Calculated properties

Br-adsorbed Si(111) (θ = 15.6 Br/nm², clean starting surface: 2×2 with adatoms and rest atoms), 1.53 nm² supercell
functional: r2SCAN+rVV10
remark: a rebuilt layer, which a real surface needn't reach; from a provisional projection
mean ICOHP in the starting surface of the silicon–silicon back bonds that remain intact, surface Si subsequently bonded to 1 added Br: -5.27 eV
avg. ICOHP (Si–Si back bonds, intact), after modification, surface Si bound to 1 added Br: -5.55 eV

bixbyite indium sesquioxide (Ia3̄, cubic), Mo(In)-N(O) associate, charge +1, spin 1/2, on the In site with 6 O at a mean 2.19 Å, about C1 symmetry, nucleus: In with 5 O at 2.16 to 2.19 Å and 1 N at 2.40 Å, 3.31 Å from the atom with the most spin
functional: PBEsol on HSE06 geometries
remark: not a gapped ground state in this method; the isotropic part lacks core polarization
isotropic part of the ¹¹⁵In hyperfine interaction: 78.2 MHz
b(¹¹⁵In) (A∥ = a + 2b): -0.50 MHz

wurtzite Al₀.₆₇Sc₀.₃₃N(0001) thin-film capacitor with its top and bottom W(110) electrodes shorted together, 8 cation planes thick, ordered alloy with zigzag chains of the rarer cation, bcc W strained to fit the film, abrupt single-domain model, with 2/3 N added for each outermost cation at its top interface, polarized toward the top interface, planes counted from the interface that the polarization points away from
functional: r2SCAN+rVV10
remark: not checked against measurements
average cation Bader charge in cation layer 7: 2.23 e
average cation Bader charge in cation layer 8: 2.21 e

monoclinic hafnium dioxide, Sr(Hf)-Cuᵢ associate, charge -1, atom: O with 2 Hf at 2.00 to 2.11 Å, 1 Cu at 2.05 Å and 1 Sr at 2.35 Å, 2.1 Å from the defect
functional: r2SCAN ΔSCF
remark: such values missed their lab check
oxygen 1s core-electron binding energy minus its value at the same site in the defect-free lattice: -0.46 eV
O 1s binding energy minus its site-averaged value in the defect-free lattice: -0.71 eV
initial-state contribution to the O 1s core-level shift relative to the same site in the perfect crystal: -0.34 eV
final-state contribution to the O 1s core-level shift relative to the same site in the perfect crystal: -0.12 eV

4H-silicon carbide, Cl(C)-Nᵢ associate, ground-state structure at each charge state q
functional: DD-r2SCAN
remark: not checked against measurements
relaxation volume ΔV_rel of the 0 charge state: 16.5 Å^3
biaxial strain coefficient of the formation energy, (001) plane, tensile strain positive, charge state q = 0: -118 meV/%
slope of defect formation energy vs. axial tensile strain, uniaxial stress in the [100] direction, q = 0: -47 meV/%

a-InGaZnO (In:Ga:Zn = 2:3:1), H atom (neighbours Ga at 1.53 Å (which has 3 O); nearest O at 2.33 and 2.36 Å) at an O vacancy holding one H (charge 0; as H on metal; the missing O was bonded to 2 In and 2 Ga; nearest metals Ga at 2.0 Å, In at 2.1 Å, Ga at 2.2 Å, In at 2.2 Å and Zn at 3.4 Å)
functional: LAK on r2SCAN geometries
remark: not checked against measurements; a learned potential made the glass; it may ionize in a larger cell; this form is never the stable one in HSE06
¹H isotropic hyperfine coupling constant: 65 MHz
¹H HFCC (smallest-magnitude principal component): 62.0 MHz
intermediate-magnitude principal value of the ¹H hyperfine tensor: 63.9 MHz
principal ¹H hyperfine coupling constant of greatest magnitude: 69.2 MHz

unpassivated θ-TaN(0001), Ta-terminated, ordered monolayer of the amine C4H11N (R-NH2 → RNH2*, R = butyl), grafting density 3.84 molecules/nm², 2 per simulation cell
functional: rev-vdW-DF2
remark: this kind of calculation missed its lab check; such tilts were far too large
mean θ_tilt (tail axis to surface normal): 45.5 deg

WC (P-6m2), randomly placed F atoms on C sites, 2.9 per 100 lattice sites, or 6% of the C sites, atoms at rest, averaged over directions
functional: PBEsol + Kubo-Greenwood
remark: over 15% unsure, as the sampled cells differ; the extrapolation to zero broadening is over 20% unsure
residual resistivity ρ_0: 41.1 μΩ·cm
concentration-normalised residual resistivity of the defects: 14 μΩ cm per % of sites

gaseous Mo(PhEt)(CO)2, name: dicarbonyl(ethylbenzene)molybdenum
functional: G0W0@ωB97X-D3(BJ)//ωB97X-D3(BJ)
remark: not checked against measurements
ionisation energy of occupied level 1, counted from the highest, degenerate levels grouped: 6.9 eV
ionisation energy of occupied level 2, counted from the highest, degenerate levels grouped: 7.1 eV
ionisation energy of occupied level 3, counted from the highest, degenerate levels grouped: 10.3 eV
ionisation energy of occupied level 4, counted from the highest, degenerate levels grouped: 10.6 eV
ionisation energy of occupied level 5, counted from the highest, degenerate levels grouped: 12.4 eV
ionisation energy of occupied level 6, counted from the highest, degenerate levels grouped: 12.7 eV

(101) surface of α-cristobalite SiO₂ with 4.9 Q³ silanols/nm², band of the antisymmetric C-H stretch of CH3 bonded to O (2 modes per cell) at the reacting site after the step O-H* + SiMe3(OMe) → O-SiMe2(OMe)* + CH4, 1.6 nm² surface cell
functional: r2SCAN+rVV10
remark: the product may have lower forms
average bond length for the stretching mode: 1.093 Å
interatomic force constant along the bond axis, from the Cartesian Hessian: 30.0 eV/Å²

m-zirconium oxide, point defect Au(Zr), overall spin moment 1 μB when the defect charge is -2, 0 μB when it is -3, metastable arrangement when it is -2
functional: HSE06
remark: it has rearranged away from the named sites; one vibration describes it poorly; such values missed their lab check
S (q = -2, from the q = -3 geometry): 90
1D effective phonon energy ħΩ, charge -2, -2/-3 CCD: 16 meV
S (q = -3, from the q = -2 geometry): 86
1D effective phonon energy ħΩ, charge -3, -2/-3 CCD: 17 meV

pristine (111) facet of Pt, ordered monolayer of the alkyne C8H6 (R-C≡CH → RCC* + ½ H2, R = phenyl), grafting density 5 molecules/nm², 2 per simulation cell
functional: rev-vdW-DF2
remark: this kind of calculation missed its lab check; such changes were mostly too negative; includes a rearrangement of the surface
ΔΦ: -2.53 eV

H₂O₂ + Al(OH)₂(OAlCl₂(H₂O))(H₂O) → AlCl₂(OOH)(H₂O) + Al(OH)₃(H₂O) in aqueous solution, 1 M undissociated species in pure water, implicit solvent only
functional: PBE0-D3(BJ)/SMD//B3LYP-D4
remark: checked against only a few measurements
G(products) − G(reactants) at 25 °C: 65.0 kJ/mol

pristine amorphous Al₂O₃, etch step Cl2(g) → Cl (on 1 Al) + Cl (on 1 O), with the surface's Al-O formed (Cl2 breaking its Cl-Cl bond), cell area 1.11 nm²
functional: rev-vdW-DF2//r2SCAN+rVV10
remark: not checked against measurements; one patch of a glass that a learned potential made
adsorption energy E_ads before reaction (negative = exothermic): -0.66 eV
E(product) − E(separated reactants): -0.19 eV

the gas-phase protolysis Ni(CH2CHCH2)2 + CH3SH → Ni(CH2CHCH2)(CH3S) + CH3CHCH2
functional: ωB97M-V//ωB97X-D3(BJ)
remark: this method missed its lab check on activation energies
298 K activation enthalpy for the singlet channel measured from the separated-reactant asymptote: 37.6 kJ/mol

splitting of CH₃N(CH₃)CHCH₂* into N(CH₃)₂* and CH₂CH* on the (010) face of NiSi terminated by nickel and silicon (b the shortest axis, c the longest)
functional: r2SCAN+rVV10//rev-vdW-DF2
remark: the same calculation in rev-vdW-DF2 missed its lab check
reaction barrier measured from the adsorbed reactant: 0.91 eV
transition-state energy referenced to the vapor-phase reactant: -1.56 eV

decomposition of surface-bound MoO₂Cl₂ to surface-bound MoOCl₂ and O on Mo(321) with 16.2 coadsorbed B atoms per nm², supercell area of 1.11 nm²
functional: optB88-vdW//rev-vdW-DF2
remark: the same calculation in rev-vdW-DF2 missed its lab check on clean surfaces' barriers; the search may have missed a lower arrangement of the layer
transition-state energy referenced to the vapor-phase reactant: -2.32 eV
coverage-induced shift of the transition-state energy from its clean-surface value, both relative to the gas phase: 3.49 eV

rock-salt lead(II) selenide (Fm3̄m, cubic), point defect Au(Pb)
functional: r2SCAN+rVV10 with HSE06 band edges + a hydrogenic model with r2SCAN's band mass
remark: spin-orbit coupling matters here, and is left out; less sure for a partly filled d or f shell; this method missed its lab check
trap level E_t − E_v (0/-1): 0.00 eV
trap depth E_c − E_t (0/-1): 0.72 eV

Ru(0001), with a full layer of H in fcc hollows, C atom (in C16H40N4Ta, which has no bond to the surface; bonded to 2 H, N and C; one of 6 alike) of reacted Ta(NtBu)(NEt2)3 (turned into C16H40N4Ta (with H from the slab, with no bond to the surface)), coverage 0.63 per nm²
functional: RPBE ΔSCF on r2SCAN+rVV10 geometries
remark: not checked against measurements; other products may be lower; the hole is probably overscreened in this small cell; a charge-transfer final state, so the main line may lie higher
core-level C 1s binding-energy shift (relative to C bonded to 2 H, N and C in gaseous Ta(NtBu)(NEt2)3, a mean over 6 such atoms, after adding the adsorbate-free surface's work function): 1.06 eV

gaseous RuH(hfac)(CO)2, name: dicarbonyl(hexafluoroacetylacetonato)hydridoruthenium
functional: ωB97X-D3(BJ)
θ_max(C–Ru–O): 178 deg
H–Ru–O angle: 97 deg
bond angle ∠(O–Ru–O): 87 deg

hexagonal Ti₂AlC (P6₃/mmc, hexagonal), Na diffusion via vacancies, substitutional on the Al site, paired with V_Al
functional: PBEsol on r2SCAN geometries
remark: not checked against measurements; a structure wasn't relaxed in its final electronic state; activation energies built on it missed their lab check
migration barrier within the (001) plane: 0.83 eV
energy of the highest solute–vacancy exchange transition state above the lowest-energy solute–vacancy pair: 0.40 eV

WSi2 (I4/mmm), Nb migration by the vacancy mechanism, on W's site, paired with a vacancy of W
functional: optB86b-vdW on r2SCAN geometries
remark: the same calculation in r2SCAN missed its lab check; may not be converged with the cell's size; a structure wasn't relaxed in its final electronic state; an upper bound
Q at fixed vacancy concentration: 6.56 eV

hydroxylated β-Ga2O3(010), with 5.8 terminal OH and 5.8 bridging OH per nm², O atom (in C2H6GaO; bonded to C and Ga, and to Ga of the surface; accepting an H bond from O) of the adsorbed product of the step O-GaMe2* + N2O → O-GaMe(OMe)* + N2 (earlier: GaMe3 binds at O-H and loses Me as CH4), coverage 0.73 per nm²
functional: PBEsol ΔSCF on r2SCAN+rVV10 geometries
remark: its lab check passed, but had no case like this; the product may have lower forms
BE(O 1s) relative to E_vac of the surface prior to adsorption (single-line experimental calibration): 537.16 eV
O 1s core-level shift with respect to the substrate line: 1.38 eV

amorphous oxide of Ga and Zn in the atomic ratio 5:1, O atom (bonded to 2 Ga and 1 Zn; 3.35 Å from the defect) at an O vacancy (charge +2; the missing O was bonded to 2 Ga and 1 Zn; nearest metals Zn at 2.2 Å, Ga at 2.4 Å, Ga at 2.9 Å, Zn at 3.3 Å and Ga at 3.3 Å)
functional: LAK on r2SCAN geometries
remark: such values missed their lab check; a learned potential made the glass; includes a lasting rearrangement of the glass
electric quadrupole coupling constant C_Q of the O-17 nucleus: 5.17 MHz